alpha-quartz GeO2 (space group P3_121), Al-on-Ge substitution neighboring an Y-on-Ge substitution (Al_Ge–Y_Ge), charge -1, spin 1/2, about C1 symmetry, nucleus: Ge with 4 O at 1.72 to 1.75 Å, 3.09 Å from the atom with the most spin
functional: r2SCAN on HSE06 geometries
⁷³Ge NQCC (eQV_zz/h): 21.8 MHz
atomic spin population (Voronoi partitioning): -0.002 electrons